Calculated properties

- baddeleyite-type HfO<sub>2</sub>, fluorine atom occupying an oxygen lattice site adjacent to a scandium atom occupying a hafnium lattice site, charge +1, spin 1/2, on the O site with 3 Hf at a mean 2.08 Å, about C1 symmetry, nucleus: Sc with 6 O at 2.09 to 2.21 Å and 1 F at 2.19 Å, part of the defect, 2.16 Å from the atom with the most spin: r2SCAN on HSE06 geometries (remark: not checked against measurements) ⁴⁵Sc quadrupolar coupling constant C<sub>Q</sub> -17.1 MHz
- monoclinic ZrO2 (space group P21/c), Sc on Zr's site next to a vacancy of O, charge +2, spin 1/2, on the O site with 3 Zr at a mean 2.09 Å, about C1 symmetry, nucleus: Sc with 6 O at 2.04 to 2.17 Å, part of the defect, 2.17 Å from the atom with the most spin: r2SCAN on HSE06 geometries (remark: not checked against measurements; the sign means little, as η is near 1) ⁴⁵Sc quadrupolar coupling constant C<sub>Q</sub> -30.0 MHz